Relaxed structures from a DFT study of interstitial H near the interface of SiO2 on 4H-SiC(1-100)

They can include metastable forms and reference structures, such as a clean host or a free molecule. Learned potentials proposed many of the starting structures, and made any amorphous part.

A periodic cell (C80H4O69Si112), relaxed in r2SCAN:
265
Lattice="12.3112 0 0 0 10.0772 0 -0.1149 0.7693 25.09" pbc="T T T"
Si 7.578 5.155 0.103
Si 4.537 5.305 0.144
Si 11.041 5.657 0.102
C 7.83 7.035 0.139
C 4.617 7.217 0.142
H 3.056 10.074 0.161
Si 1.552 5.365 0.276
C 1.526 7.247 0.253
H 9.851 4.362 0.352
C 10.817 7.315 0.434
C 6.065 4.589 1.013
C 12.29 4.644 1.019
Si 6.205 7.786 0.996
Si 6.085 2.703 1.111
Si 12.271 2.724 1.079
Si 3.03 2.827 1.108
C 9.047 4.491 1.094
Si 3.084 7.814 1.131
C 6.176 9.668 1.137
Si 9.131 2.642 1.233
C 3.057 4.717 1.165
Si 9.267 7.801 1.15
Si 0.003 7.879 1.203
C 3.056 9.684 1.188
C 9.188 9.696 1.186
C 12.274 9.74 1.2
Si 4.607 0.233 2.007
Si 1.516 0.275 2.032
C 4.549 2.131 1.986
C 10.738 2.137 2.037
C 1.51 2.174 1.994
Si 7.659 0.2 2.084
Si 10.735 0.234 2.08
C 7.596 2.086 2.072
Si 6.125 5.249 2.839
C 6.172 7.145 2.813
Si 3.063 5.298 2.927
Si 9.21 5.264 2.87
Si 12.287 5.289 2.88
C 9.21 7.15 2.925
C 3.077 7.184 2.912
C 0.022 7.176 2.955
Si 4.58 2.746 3.78
Si 7.652 2.737 3.815
Si 10.75 2.75 3.803
Si 1.512 2.762 3.787
C 1.508 4.65 3.79
C 4.601 4.636 3.779
C 7.666 4.625 3.754
C 10.749 4.639 3.761
Si 1.542 7.8 3.827
Si 4.629 7.788 3.761
Si 7.678 7.761 3.792
Si 10.761 7.774 3.81
C 7.674 9.649 3.839
C 1.519 9.692 3.809
C 4.61 9.677 3.79
C 10.747 9.666 3.836
Si -0.02 0.227 4.704
Si 3.061 0.227 4.685
Si 6.135 0.218 4.698
Si 9.212 0.215 4.715
C 3.047 2.125 4.673
C 6.117 2.114 4.681
C 9.209 2.117 4.692
C 12.286 2.127 4.684
Si 1.508 5.27 5.583
Si 4.6 5.261 5.56
Si 7.67 5.257 5.554
Si 10.747 5.266 5.561
C 7.673 7.146 5.572
C 1.529 7.162 5.604
C 4.613 7.157 5.553
C 10.755 7.154 5.588
Si 6.129 2.735 6.447
C 6.131 4.622 6.441
Si 3.046 2.74 6.45
Si 9.215 2.737 6.471
Si 12.28 2.742 6.463
C 3.056 4.63 6.465
C 9.214 4.626 6.451
C 12.274 4.632 6.469
Si -0.023 7.777 6.486
Si 3.074 7.776 6.472
Si 6.144 7.774 6.46
Si 9.214 7.773 6.471
C -0.024 9.666 6.48
C 3.057 9.666 6.465
C 6.138 9.662 6.47
C 9.218 9.663 6.487
C 1.5 2.111 7.338
C 4.591 2.108 7.312
C 7.67 2.109 7.339
Si 4.597 10.289 7.343
C 10.754 2.118 7.378
Si 1.513 10.292 7.359
Si 7.678 10.291 7.36
Si 10.755 10.295 7.38
Si 6.129 5.25 8.216
Si 9.213 5.254 8.241
C 6.149 7.142 8.231
C 9.214 7.147 8.25
Si 3.057 5.25 8.26
Si 12.264 5.254 8.261
C -0.034 7.147 8.271
C 3.069 7.145 8.259
Si 1.489 2.721 9.112
Si 4.596 2.729 9.067
Si 7.668 2.731 9.111
C 1.491 4.612 9.131
C 4.611 4.617 9.148
C 7.661 4.618 9.082
Si 1.516 7.766 9.142
Si 4.628 7.755 9.133
Si 7.68 7.771 9.14
C 4.603 9.64 9.11
C 1.504 9.653 9.14
C 7.685 9.657 9.134
Si 10.753 2.736 9.172
C 10.73 4.628 9.192
Si 10.733 7.771 9.169
C 10.757 9.661 9.161
C 3.055 2.07 9.9
C 6.112 2.092 9.949
C 9.199 2.102 10.014
Si 3.065 10.248 9.992
Si 6.133 10.284 9.988
Si 9.219 10.294 10.04
C -0.014 2.116 10.093
Si -0.023 10.288 10.071
Si 7.648 5.252 10.835
Si 1.483 5.252 10.904
C 1.517 7.143 10.923
C 4.668 7.131 10.92
C 7.683 7.151 10.927
Si 4.648 5.238 10.967
Si 10.716 5.274 11.006
C 10.71 7.167 10.979
Si 3.036 2.715 11.601
Si 6.067 2.692 11.706
C 3.033 4.603 11.732
Si 9.209 2.7 11.791
C 6.205 4.566 11.847
C 9.118 4.577 11.771
Si 3.111 7.712 11.763
Si -0.035 7.771 11.806
Si 6.177 7.816 11.828
C 3.077 9.584 11.772
C 6.14 9.69 11.758
C 9.221 9.709 11.832
Si -0.017 2.765 11.912
C -0.047 4.659 11.912
Si 9.177 7.832 11.868
C -0.023 9.636 11.869
C 1.609 2.06 12.632
C 4.513 2.104 12.585
C 7.602 2.129 12.628
Si 4.59 10.29 12.642
C 10.736 2.096 12.711
Si 1.567 10.232 12.66
Si 7.649 10.339 12.676
Si 10.762 10.299 12.79
O 8.688 4.962 13.144
O 3.281 6.938 13.217
O 12.21 7.096 13.305
Si 2.985 5.347 13.442
Si 7.144 4.465 13.52
O 6.391 7.502 13.458
O 8.981 7.573 13.502
Si 0.069 5.497 13.609
H 10.673 2.492 13.735
O 2.113 2.527 13.938
O 7.303 2.851 13.879
H 4.618 9.828 14.045
Si 3.756 2.779 14.122
O 1.557 5.261 14.184
O 1.723 9.698 14.178
O 7.612 9.723 14.191
O 3.991 4.408 14.323
Si 7.664 8.092 14.341
O 10.818 9.816 14.361
O 11.382 5.021 14.792
O 6.618 5.123 14.866
O 4.177 2.069 15.485
Si 1.764 8.979 15.618
O 2.812 7.736 15.714
O 7.666 7.798 15.937
O 0.252 8.468 15.909
Si 11.2 9.352 15.875
Si 11.315 4.599 16.357
Si 6.078 5.141 16.39
O 11.017 3.009 16.475
O 5.063 6.404 16.494
O 9.998 8.571 16.593
O 2.259 10.109 16.679
O 11.531 0.537 16.812
Si 4.157 2.815 16.923
Si 3.958 7.512 16.85
O 5.441 3.768 16.961
O 2.907 3.826 17.097
O 0.416 4.876 17.135
O 10.082 5.341 17.066
O 4.576 9.012 17.158
O 7.39 5.22 17.279
Si 8.558 8.253 17.258
Si 11.681 1.948 17.506
Si 3.506 10.139 17.721
O 0.904 2.379 17.784
O 4.118 1.55 17.944
Si 1.495 3.889 17.859
Si 8.78 5.424 18.022
O 7.913 9.538 18.049
O 3.165 7.08 18.205
O 8.706 7.037 18.351
O 10.991 1.976 18.965
O 8.85 4.23 19.141
O 2.976 9.576 19.151
O 1.766 4.326 19.389
Si 3.219 8.012 19.535
Si 8.024 10.039 19.616
O 7.875 1.624 19.815
O 9.52 9.575 20.011
O 4.701 7.888 20.112
Si 8.502 3.11 20.308
O 11.79 8.118 20.323
O 2.095 7.504 20.543
O 6.98 9.136 20.514
Si 11.244 2.069 20.569
Si 1.169 4.285 20.89
O 0.161 3.026 21.004
Si 10.771 9.232 20.955
O 9.858 2.712 21.113
O 0.359 5.676 21.14
Si 0.619 7.276 21.131
Si 5.982 7.951 21.061
O 6.486 6.404 21.161
O 11.533 10.658 21.152
O 7.602 3.993 21.366
O 8.895 6.415 21.774
O 2.42 4.093 21.942
Si 7.56 5.507 21.987
O 10.226 8.602 22.339
O 0.6 7.881 22.631
O 5.48 8.274 22.557
Si 9.454 7.355 22.983
O 2.932 8.986 23.092
Si 2.768 4.521 23.462
O 7.341 5.434 23.624
Si 4.467 8.933 23.602
O 4.13 5.418 23.726
O 10.381 6.153 23.696
Si 1.412 8.821 23.653
O 0.77 10.331 23.677
O 4.979 10.494 23.703
O 7.653 0.848 23.843
O 8.197 8.047 23.837
O 10.497 0.87 23.89
O 1.527 5.5 23.864
Si 6.18 1.115 24.531
Si 11.986 1.07 24.553
Si 9.068 1.187 24.592
O 2.857 3.291 24.556
O -0.109 2.703 24.707
O 5.972 2.728 24.722
O 9.045 2.817 24.804

A periodic cell (C160H9O138Si224, charge +1), relaxed in HSE06:
531
Lattice="12.3112 10.0772 0 -12.3112 10.0772 0 -0.1149 0.7693 25.09" pbc="T T T"
Si -4.691 5.139 0.198
Si 4.526 5.268 0.169
C -4.546 7.037 0.216
C 7.784 7.009 0.215
C -7.706 7.183 0.162
C 1.501 7.17 0.248
C 4.617 7.179 0.163
H -9.274 10.026 0.188
H 3.044 10.019 0.177
Si 4.519 15.347 0.177
Si 1.482 5.281 0.33
Si 1.471 15.375 0.309
C 1.484 17.258 0.252
Si -1.557 5.114 0.372
C -1.56 7.002 0.375
Si -1.638 15.295 0.453
C -1.592 17.108 0.558
Si -3.122 12.695 1.016
C -6.197 14.637 1.016
Si 3.035 2.778 1.125
C -3.16 4.52 1.144
Si -9.246 7.76 1.143
Si -6.139 7.757 1.062
Si 3.063 7.755 1.137
Si 6.169 7.76 1.057
Si -6.2 12.749 1.114
Si -0.037 12.703 1.123
Si 6.091 12.757 1.146
Si 3.019 12.856 1.123
C -0.071 14.613 1.118
C 6.064 14.64 1.058
Si -0.012 2.64 1.18
Si -3.125 2.678 1.243
C -0.003 4.522 1.197
C 3.047 4.669 1.192
Si -3.091 7.697 1.226
Si -0.026 7.743 1.188
C -9.264 9.626 1.21
C -6.139 9.646 1.169
C -3.118 9.576 1.196
C -0.074 9.627 1.198
C 3.046 9.624 1.202
C 6.17 9.642 1.173
C 9.176 9.64 1.229
C 3.015 14.751 1.188
Si 0 17.858 1.22
C -0.068 19.719 1.231
Si 9.166 7.76 1.26
H -2.966 14.963 1.812
C 1.54 2.084 2.04
Si -7.709 10.274 2.027
Si 1.498 10.265 2.041
Si 4.59 10.273 2.031
C -7.743 12.173 1.991
C -4.635 12.197 2.019
C -1.601 12.188 2.025
C 1.509 12.167 2.013
C 4.543 12.172 2.006
C -1.566 2.072 2.09
Si -10.797 10.274 2.067
Si -4.63 10.261 2.078
Si -1.596 10.254 2.082
Si 7.651 10.271 2.119
Si 10.724 10.261 2.129
C 7.627 12.159 2.079
Si -6.199 5.211 2.88
Si -3.126 5.193 2.932
Si 6.146 5.223 2.857
C -6.156 7.111 2.858
C -0.018 7.096 2.948
C 3.065 7.136 2.923
C 6.171 7.12 2.856
C 3.059 17.216 2.927
Si -0.02 5.195 2.961
Si 3.06 5.249 2.952
C -3.095 7.082 2.971
Si -0.03 15.297 2.962
Si 3.047 15.329 2.952
C -0.017 17.194 2.969
C -3.093 17.258 3.036
Si -3.078 15.408 3.191
Si -1.562 2.702 3.849
Si 1.527 2.711 3.823
C -4.668 4.589 3.808
C -1.575 4.585 3.826
C 1.527 4.598 3.847
C 4.614 4.604 3.791
Si -4.64 7.733 3.813
Si -1.556 7.729 3.839
Si 1.52 7.746 3.826
Si -7.698 7.753 3.788
Si 4.611 7.752 3.787
C -10.799 9.64 3.839
C -7.706 9.642 3.807
C -4.633 9.63 3.837
C -1.572 9.626 3.843
C 1.503 9.636 3.819
C 4.598 9.641 3.81
Si -7.721 12.789 3.786
Si -4.629 12.791 3.804
Si -1.577 12.789 3.819
Si 1.506 12.782 3.805
Si 4.567 12.787 3.799
Si 7.649 12.783 3.839
C -4.656 14.684 3.833
C 1.508 14.675 3.83
C 4.584 14.678 3.805
Si 1.53 17.832 3.846
Si 7.652 7.771 3.858
C 7.66 9.645 3.875
C 10.75 9.644 3.886
C -1.533 14.682 3.901
Si -1.538 17.851 3.888
Si -0.014 0.2 4.743
C -0.016 2.09 4.717
Si -9.248 10.266 4.706
Si -6.175 10.269 4.702
Si -3.101 10.262 4.729
Si -0.029 10.263 4.716
Si 3.047 10.261 4.699
Si 6.115 10.276 4.725
C -9.248 12.162 4.694
C -6.174 12.165 4.667
C -3.102 12.163 4.707
C -0.036 12.162 4.692
C 3.038 12.159 4.69
C 6.106 12.164 4.695
C 9.202 12.163 4.724
Si 9.205 10.272 4.755
Si -4.65 5.229 5.588
Si -1.569 5.228 5.601
Si 1.513 5.23 5.619
Si 4.599 5.229 5.578
C -7.708 7.126 5.572
C -4.64 7.122 5.588
C -1.558 7.119 5.61
C 1.518 7.124 5.607
C 4.606 7.125 5.572
C 7.668 7.125 5.615
Si -4.659 15.31 5.625
Si 1.511 15.306 5.621
Si 4.592 15.307 5.583
C -1.551 17.201 5.641
C 1.518 17.2 5.619
Si -1.538 15.311 5.662
Si -6.177 12.782 6.448
Si -3.1 2.712 6.497
Si -0.028 2.714 6.489
C -3.104 4.6 6.482
C -0.037 4.602 6.498
C 3.062 4.6 6.489
Si -9.244 7.745 6.488
Si -6.173 7.75 6.471
Si -3.099 7.747 6.487
Si -0.026 7.745 6.502
Si 3.063 7.744 6.483
Si 6.13 7.752 6.489
C -9.256 9.634 6.481
C -6.173 9.638 6.473
C -3.094 9.637 6.495
C -0.028 9.634 6.489
C 3.049 9.633 6.476
C 6.13 9.637 6.489
C 9.216 9.638 6.516
Si -9.258 12.787 6.467
Si -3.096 12.787 6.489
Si -0.033 12.783 6.479
Si 3.042 12.783 6.466
Si 6.123 12.787 6.462
C -6.192 14.669 6.474
C -3.099 14.68 6.495
C -0.019 14.673 6.527
C 3.056 14.674 6.489
C 6.122 14.674 6.463
Si -3.099 17.829 6.512
Si -0.017 17.829 6.525
C -0.021 19.715 6.509
C -7.713 12.158 7.316
C -4.641 12.162 7.344
C 1.498 12.157 7.349
C 4.586 12.158 7.321
C -1.556 2.094 7.395
C 1.506 2.085 7.353
Si -10.794 10.269 7.381
Si -7.714 10.263 7.352
Si -4.634 10.268 7.365
Si -1.557 10.269 7.39
Si 1.508 10.263 7.371
Si 4.587 10.264 7.357
Si 7.671 10.27 7.379
Si 10.757 10.273 7.404
C -1.558 12.169 7.388
C 7.664 12.162 7.351
C -6.164 7.121 8.238
Si -6.19 15.305 8.242
Si 6.125 15.307 8.232
Si -3.1 5.233 8.261
Si -0.047 5.23 8.281
Si 3.058 5.226 8.28
C -3.097 7.126 8.261
C -0.035 7.123 8.284
C 3.065 7.12 8.268
C 6.145 7.119 8.251
Si -3.099 15.31 8.277
Si -0.037 15.306 8.302
Si 3.058 15.302 8.281
C -3.097 17.202 8.28
C -0.031 17.199 8.301
C 3.066 17.197 8.27
Si 1.493 2.701 9.123
C -4.653 4.599 9.091
C 1.493 4.591 9.144
Si -7.684 7.735 9.139
Si 4.622 7.735 9.147
Si -4.632 7.753 9.144
C -7.709 9.619 9.115
C -4.626 9.638 9.134
C 1.502 9.632 9.148
C 4.597 9.619 9.119
C 7.682 9.637 9.146
Si -7.712 12.785 9.073
Si -4.644 12.788 9.116
Si 1.489 12.776 9.121
Si 4.594 12.785 9.075
Si 7.665 12.79 9.119
C -4.654 14.676 9.098
Si -1.556 2.718 9.184
C -1.581 4.609 9.207
C 4.609 4.596 9.166
Si 1.515 7.745 9.151
Si -1.578 7.752 9.179
Si 7.676 7.753 9.159
C -10.803 9.633 9.156
C -1.553 9.641 9.166
C 10.762 9.642 9.179
Si -1.556 12.793 9.182
C -1.579 14.686 9.215
C 1.499 14.666 9.154
C 4.611 14.674 9.161
Si -1.576 17.83 9.194
Si 1.521 17.824 9.159
C -9.252 12.127 9.903
C 3.054 12.125 9.902
C -6.197 12.15 9.948
C 6.11 12.151 9.949
Si -9.243 10.23 10.005
Si 3.061 10.229 10.002
Si -6.177 10.268 9.985
Si -3.091 10.278 10.038
Si 6.129 10.268 9.991
Si 9.22 10.279 10.045
C -3.112 12.161 10.011
C 9.198 12.161 10.014
C -0.009 2.1 10.101
Si -0.023 10.271 10.077
C -0.012 12.176 10.098
Si -0.016 20.351 10.085
Si -4.661 5.238 10.837
Si -4.662 15.315 10.845
Si 1.483 5.237 10.913
C -7.642 7.116 10.921
C -4.628 7.138 10.924
C 1.518 7.127 10.927
C 4.668 7.116 10.93
C 7.682 7.137 10.94
Si 1.489 15.314 10.919
C 1.523 17.205 10.933
Si 4.649 5.222 10.978
Si -1.594 5.26 11.014
C -1.6 7.153 10.983
Si -1.592 15.337 11.023
Si 4.651 15.3 10.974
C -1.599 17.231 10.996
Si -9.271 12.779 11.601
Si 3.038 12.779 11.6
C 3.034 4.589 11.734
C -6.168 9.682 11.748
Si -6.241 12.755 11.702
Si 6.069 12.757 11.702
C 3.039 14.667 11.736
C -3.191 4.568 11.777
Si 3.11 7.698 11.769
Si -6.132 7.808 11.818
Si -0.032 7.761 11.804
Si 6.178 7.81 11.835
C -9.23 9.571 11.785
C 3.076 9.571 11.78
C -3.088 9.7 11.826
C 6.139 9.683 11.755
C 9.224 9.7 11.832
Si -3.1 12.766 11.785
Si 9.212 12.767 11.786
C -6.103 14.628 11.848
C -3.191 14.645 11.782
C 6.209 14.63 11.844
Si -0.026 17.84 11.81
Si 3.117 17.776 11.769
Si -0.01 2.753 11.917
C -0.045 4.649 11.919
Si -3.136 7.824 11.861
C -0.021 9.626 11.871
Si -0.011 12.831 11.914
C -0.041 14.727 11.921
Si -3.136 17.902 11.875
C -0.012 19.704 11.881
C 1.619 2.053 12.643
Si -7.713 10.283 12.639
Si 4.591 10.284 12.64
C 1.616 12.131 12.639
C -7.793 12.172 12.579
C -4.705 12.201 12.626
C 4.516 12.173 12.578
C 7.605 12.205 12.623
C -1.573 2.089 12.704
Si -10.732 10.225 12.684
Si 1.568 10.225 12.668
Si -4.66 10.335 12.659
Si 7.65 10.34 12.661
C -1.573 12.167 12.701
Si -1.548 10.296 12.782
Si 10.766 10.294 12.784
O -3.618 4.945 13.129
O -3.619 15.025 13.133
O 3.28 6.925 13.22
O 3.289 17.002 13.219
O -0.087 7.095 13.302
O -0.075 17.175 13.307
Si 2.984 5.336 13.439
O -5.925 7.502 13.443
Si 2.991 15.414 13.439
O 6.391 7.519 13.465
O -3.34 7.568 13.489
Si -5.159 14.525 13.511
Si 7.153 14.526 13.508
O -3.338 17.655 13.506
Si 0.076 5.501 13.61
Si 0.084 15.581 13.608
H -1.64 2.48 13.728
H -1.64 12.557 13.726
O 2.124 2.53 13.922
O 2.121 12.602 13.92
O -4.995 12.914 13.863
O 7.313 12.915 13.861
H -7.67 9.831 14.044
H 4.625 9.832 14.045
Si -8.548 12.858 14.113
Si 3.76 12.858 14.112
O 1.56 5.251 14.18
O -10.559 9.725 14.215
O -4.701 9.724 14.171
O 1.718 9.707 14.191
O 7.613 9.743 14.178
O 1.567 15.329 14.181
O 3.996 4.405 14.313
Si -4.655 8.097 14.315
Si 7.664 8.119 14.335
O 3.998 14.481 14.314
O -1.493 9.842 14.358
O 10.829 9.823 14.353
O -5.683 5.116 14.846
O -0.919 5.065 14.804
O -0.919 15.149 14.795
O -5.686 15.197 14.845
O -8.116 12.164 15.48
O 4.187 12.169 15.481
Si 1.753 9.011 15.64
O 2.785 7.756 15.736
O 2.818 17.825 15.739
Si 1.787 19.082 15.657
O -4.663 7.812 15.905
O 7.678 7.865 15.934
O 0.231 8.54 15.949
Si -1.136 9.417 15.885
O 0.263 18.602 15.942
Si -1.095 19.491 15.875
Si -0.968 4.681 16.375
O 5.062 6.424 16.448
Si -0.981 14.746 16.358
Si -6.221 15.249 16.365
Si 6.113 15.233 16.373
O -1.3 3.102 16.502
O -7.22 6.412 16.473
O -1.302 13.163 16.451
O -2.364 8.667 16.586
O -2.31 18.757 16.615
O 2.281 10.131 16.695
Si -8.311 7.526 16.838
Si 3.974 7.539 16.827
O -10.009 10.095 16.753
O -0.827 10.688 16.813
O 11.557 10.707 16.758
Si -8.111 12.912 16.915
Si 4.188 12.922 16.914
O -6.833 13.874 16.953
O 5.473 13.87 16.957
O 2.95 3.839 17.105
O 0.46 4.931 17.131
O -2.171 5.461 17.096
O -7.672 9.02 17.107
O 4.606 9.036 17.103
O 2.937 13.926 17.112
O 0.436 14.993 17.139
O -2.198 15.515 17.067
O -4.869 5.236 17.237
Si -3.813 8.34 17.217
Si 8.551 8.361 17.245
O -4.905 15.379 17.241
Si -0.613 2.021 17.487
Si -0.638 12.106 17.477
Si -8.706 10.145 17.725
Si 3.561 10.168 17.693
O 0.911 12.49 17.725
O 0.92 2.439 17.769
Si 1.533 3.935 17.849
Si 1.511 13.989 17.843
O -4.546 9.621 17.943
O -8.115 11.642 17.926
O 4.172 11.652 17.923
Si -3.508 5.526 18.001
O 7.886 9.655 18.013
Si -3.524 15.611 17.984
O 3.238 7.114 18.211
O 3.252 17.186 18.22
O -3.653 7.133 18.321
O -3.61 17.216 18.329
O -1.296 2.025 18.946
O -1.309 12.226 18.936
O 3.089 9.623 19.145
O -3.458 14.438 19.12
O -3.418 4.37 19.154
O -9.108 9.592 19.198
O 1.812 4.371 19.378
O 1.769 14.393 19.385
Si 3.249 8.056 19.529
Si -4.33 10.191 19.475
Si -8.962 8.013 19.56
O -2.763 9.791 19.642
Si 8.012 10.214 19.558
O -4.473 11.852 19.73
O 7.905 11.872 19.791
O 9.51 9.706 19.918
O -7.489 7.75 20.152
O 4.702 7.869 20.186
Si -3.826 13.314 20.258
Si 8.566 13.334 20.316
O -0.549 18.263 20.327
O 2.005 7.629 20.426
O -0.665 8.172 20.383
Si -1.033 2.142 20.539
O -5.325 9.31 20.457
O 6.916 9.387 20.469
Si -1.099 12.258 20.539
O 2.123 17.684 20.509
Si -1.69 9.383 20.77
Si 1.19 4.351 20.866
Si 1.171 14.409 20.881
Si -1.569 19.417 20.873
O 0.197 3.082 20.976
O 6.882 6.727 21.019
Si 6.038 8.12 21.027
O 0.121 13.19 21.037
O -2.398 2.802 21.095
O 0.361 5.737 21.069
Si 0.566 7.346 21.076
Si -6.205 8.061 21.072
O -0.853 10.745 21.075
O 11.54 10.727 21.127
O -2.491 12.89 21.079
O 0.396 15.83 21.081
Si 0.644 17.43 21.079
O -5.378 6.676 21.267
O -4.686 14.238 21.334
O 7.771 14.247 21.433
O 2.407 4.147 21.951
O -2.674 8.943 21.966
O 2.4 14.203 21.953
Si -4.714 15.728 21.99
Si -4.52 5.627 22.17
O -2.269 18.862 22.225
O -3.211 16.371 22.278
O -3.07 6.379 22.354
O -6.825 8.355 22.532
O 0.627 7.888 22.584
O 5.54 8.308 22.553
O 0.594 17.992 22.593
Si -2.932 7.835 23.078
O -9.383 8.949 23.127
O 2.958 8.927 23.116
Si -2.886 17.714 23.11
Si 2.715 4.501 23.497
Si 2.726 14.578 23.491
O -5.38 15.727 23.477
Si 1.427 8.77 23.649
Si -7.844 8.921 23.621
Si 4.494 8.902 23.616
O -5.001 5.444 23.723
O -11.55 10.295 23.722
O 0.807 10.288 23.701
O 4.979 10.467 23.745
Si 1.408 18.87 23.659
O 4.056 5.42 23.758
O -7.384 10.489 23.765
O -4.702 10.795 23.846
O 4.072 15.491 23.759
O 1.431 5.402 23.927
O -4.289 8.182 23.938
O -1.797 10.764 23.892
O 7.65 10.939 23.89
O 1.442 15.497 23.909
O 8.183 8.233 23.986
O 10.491 10.861 23.966
H -1.62 5.45 24.057
O -1.656 8.044 24.054
H -3.073 14.673 24.078
O -1.661 17.299 24.218
Si -0.328 1.029 24.606
O 2.851 3.256 24.571
Si -3.252 11.037 24.567
Si -6.14 11.15 24.553
Si -0.329 11.06 24.56
Si 6.172 11.178 24.57
Si 9.063 11.246 24.645
O 2.84 13.338 24.569
O -3.248 12.627 24.726
O -0.145 12.693 24.741
O -6.299 12.77 24.728
O -0.11 2.643 24.788
O 5.961 12.785 24.759
O 9.091 12.865 24.839
Si -4.888 15.98 25.029
C -3.214 15.077 25.084
